Calculated properties

Crystal & Symmetry & Method & Result \\
\hline
Ti$_2$I$_3$Br$_3$ & Pm, no. 6 & r2SCAN+U+rVV10 & hole mass (along b) 1.4 m_e \\
ZrHSCl & R3m, no. 160 & r2SCAN+rVV10 & hole mass (in the ab plane) 0.67 m_e; hole mass (along c) 6.4 m_e \\
Y3SbO7 & Cmcm & r2SCAN & hole mass (along a) 0.81 m_e; hole mass (along c) 3.0 m_e; hole mass (along b) 3.1 m_e \\
vanadium(III) bromide (VBr$_3$) & C2/c, no. 15 & r2SCAN+U+rVV10 & hole mass (normal to the ab plane) 2.5 m_e; hole mass (along a) 11 m_e; hole mass (along b) 12 m_e \\
NaCd$_2$AlSe$_4$ & I-42m, no. 121 & r2SCAN+rVV10 & hole mass (in the ab plane) 1.1 m_e; hole mass (along c) 0.62 m_e \\
gillespite-type BaCrSi$_4$O$_{10}$ & - & r2SCAN+U & hole mass (in the ab plane) 34 m_e \\
MgMnCrS$_4$ & C2/c, no. 15 & r2SCAN & hole mass (at 17° from the normal to the ab plane) 0.91 m_e; hole mass (along b) 1.2 m_e; hole mass (at 17° from a) 1.3 m_e \\
iodine monochloride (ICl) & P2$_1$/c, no. 14 & r2SCAN+rVV10 & hole mass (along b) 2.4 m_e; hole mass (at 3° from a) 4.0 m_e; hole mass (at 3° from the normal to the ab plane) 9.1 m_e \\
KSn$_2$(PO$_4$)$_3$ & R-3c, no. 167 & r2SCAN & hole mass (in the ab plane) 2.0 m_e; hole mass (along c) 6.2 m_e \\
Tl$_3$PrY$_2$Te$_6$ & C2/m, no. 12 & r2SCAN+rVV10 & hole mass (normal to the ab plane) 0.18 m_e; hole mass (along a) 0.26 m_e; hole mass (along b) 0.26 m_e \\
C$_4$H$_4$CdN$_6$S$_4$ & C2/c, no. 15 & r2SCAN+rVV10 & hole mass (at 4° from [10−1]) 2.9 m_e; hole mass (along b) 5.9 m_e; hole mass (at 27° from the normal to the ab plane) 13 m_e \\
AgF & P63/mmc & r2SCAN & hole mass (in the ab plane) 8.1 m_e; hole mass (along c) 0.78 m_e \\
C$_{10}$H$_{18}$CdO$_9$ & C2/c, no. 15 & r2SCAN+rVV10 & hole mass (along a) 5.7 m_e; hole mass (along b) 6.3 m_e \\
Tl5InCl6 & C2/m & r2SCAN+rVV10 & hole mass (at 6° from [10−1]) 0.51 m_e; hole mass (at 6° from [101]) 0.61 m_e; hole mass (along b) 0.82 m_e \\
Mo$_2$O$_4$(P$_2$O$_7$) & Pnma, no. 62 & r2SCAN & hole mass (along b) 2.6 m_e; hole mass (along c) 14 m_e; hole mass (along a) 15 m_e \\
RaRu$_2$O$_6$ & P-31m, no. 162 & r2SCAN & hole mass (in the ab plane) 0.89 m_e; hole mass (along c) 3.3 m_e \\
low-temperature La$_2$WO$_6$ & - & r2SCAN & hole mass (along b) 3.8 m_e; hole mass (along a) 21 m_e \\
TlAcO$_3$ & P2$_1$/m, no. 11 & r2SCAN & hole mass (along b) 1.8 m_e; hole mass (at 2° from the normal to the ab plane) 2.4 m_e; hole mass (at 2° from a) 16 m_e \\
C14H12N4O3S & P21 & r2SCAN+rVV10 & hole mass (at 5° from the normal to the bc plane) 3.3 m_e; hole mass (at 5° from c) 8.6 m_e; hole mass (along b) 20 m_e \\
C$_{12}$H$_{18}$Cl$_4$N$_4$Zn & P-1, no. 2 & r2SCAN+rVV10 & hole mass (at 4° from a) 7.5 m_e; hole mass (at 4° from b) 12 m_e \\
Ba$_2$HgTe$_2$F$_2$ & P-4m2, no. 115 & r2SCAN+rVV10 & hole mass (in the ab plane) 0.58 m_e; hole mass (along c) 36 m_e \\
Cu$_2$Ge$_3$O$_8$ & C2/m, no. 12 & r2SCAN & hole mass (at 38° from a) 2.3 m_e; hole mass (along b) 14 m_e; hole mass (at 38° from the normal to the ab plane) 29 m_e \\
Ba$_2$NdBiO$_6$ & C2/m, no. 12 & r2SCAN & hole mass (at 9° from a) 1.9 m_e; hole mass (at 9° from the normal to the ab plane) 4.1 m_e; hole mass (along b) 5.7 m_e \\
Sr$_2$AcGaO$_5$ & I4/mcm, no. 140 & r2SCAN & hole mass (in the ab plane) 1.6 m_e; hole mass (along c) 27 m_e \\
LiBaSb & P63/mmc & r2SCAN+rVV10 & hole mass (in the ab plane) 0.50 m_e; hole mass (along c) 0.33 m_e \\
C$_5$H$_4$O$_3$ & P2$_1$2$_1$2$_1$, no. 19 & r2SCAN+rVV10 & hole mass (along a) 4.0 m_e; hole mass (along c) 6.8 m_e; hole mass (along b) 7.7 m_e \\
C$_7$H$_7$ClO$_2$S & P2$_1$/c, no. 14 & r2SCAN+rVV10 & hole mass (at 4° from a) 8.4 m_e; hole mass (along b) 14 m_e; hole mass (at 4° from the normal to the ab plane) 21 m_e \\
Ba$_2$Cu$_2$NpSe$_5$ & C2/m, no. 12 & r2SCAN+rVV10 & hole mass (along b) 0.70 m_e; hole mass (at 3° from a) 1.4 m_e; hole mass (at 3° from the normal to the ab plane) 7.6 m_e \\
ZnSnP14 & Pnma & r2SCAN & hole mass (along c) 1.1 m_e; hole mass (along b) 1.7 m_e; hole mass (along a) 1.9 m_e \\
BiBO3 & Pna21 & r2SCAN & hole mass (along c) 0.91 m_e; hole mass (along b) 3.0 m_e; hole mass (along a) 3.2 m_e \\
GaV3O8 & Cm & r2SCAN+U & hole mass (along b) 2.4 m_e; hole mass (at 3° from a) 2.7 m_e; hole mass (at 3° from the normal to the ab plane) 12 m_e \\
Pa$_2$VO$_6$ & Pnnm, no. 58 & r2SCAN & hole mass (along b) 6.5 m_e; hole mass (along c) 15 m_e; hole mass (along a) 31 m_e \\